DFT results

Within SOGGA, Cu2TlInTe4 (C2) (remark: doubtful: it includes the strain energy of another functional's geometry) is found to have an E_mix (ref. CuInTe₂ and CuTlTe₂, both I4̄2d) of 0.505 meV/atom.